| compound | space group | method | remark | a-axis lattice thermal conductivity κ_lat at 300 K (r2SCAN+U, phonon BTE) [W/m-K] | b-axis lattice thermal conductivity κl at T = 300 K from Boltzmann transport theory at the r²SCAN+U level [W/m-K] | κL along c at 300 K (r2SCAN+U, phonon BTE) [W/m-K] | largest principal value of the r2SCAN+U BTE lattice thermal conductivity tensor at 300 K [W/m-K] | average lattice thermal conductivity of the isotopically pure crystal at 300 K (BTE, r2SCAN+U) [W/m-K] |
|---|---|---|---|---|---|---|---|---|
| orthorhombic NiSeO4 | No. 63 | r2SCAN+U | without scattering by spins | 13.26 | 10.05 | 9.27 | 13.26 | 11.04 |
| sarcopside-type Ni3P2O8 | - | r2SCAN+U | without scattering by spins | 7.25 | 10.24 | 7.85 | 10.24 | 8.51 |